Calculated properties

Formula, Space group, Method, Result
TiCrSn4, "F222, no. 22", r²SCAN, density ρ 7.30 g/cm^3; decomposition energy (negative if stable) 94 meV atom⁻¹; cohesive energy per atom 3.57 eV/atom; density of states at the Fermi energy 0.55 per eV per atom
CaYMn2O6, Pmc21, r²SCAN, density ρ 5.18 g/cm^3; decomposition energy (negative if stable) -2 meV atom⁻¹; cohesive energy per atom 5.82 eV/atom; density of states at the Fermi energy 0.15 per eV per atom
Cs4Cu5In2HfF24, "P-1, no. 2", r2SCAN+U, density ρ 4.77 g/cm^3
Mn2BiTe, "Pnma, no. 62", r²SCAN, density ρ 7.60 g/cm^3; decomposition energy (negative if stable) 106 meV atom⁻¹; cohesive energy per atom 2.97 eV/atom; density of states at the Fermi energy 0.43 per eV per atom
Ni3SiO5, "Pnma, no. 62", r2SCAN+U, density ρ 5.06 g/cm^3; decomposition energy (negative if stable) 61 meV atom⁻¹
AgCu2O4, I41/a, r²SCAN, density ρ 6.65 g/cm^3; decomposition energy (negative if stable) 59 meV atom⁻¹; cohesive energy per atom 3.60 eV/atom; density of states at the Fermi energy 0.13 per eV per atom
RuWO5, P21/c, r2SCAN+rVV10, density ρ 7.85 g/cm^3; decomposition energy (negative if stable) 75 meV atom⁻¹; cohesive energy per atom 5.98 eV/atom
Pd2Ir2S5, "P1, no. 1", r2SCAN+rVV10, density ρ 8.29 g/cm^3; decomposition energy (negative if stable) 96 meV atom⁻¹; cohesive energy per atom 4.79 eV/atom; density of states at the Fermi energy 0.18 per eV per atom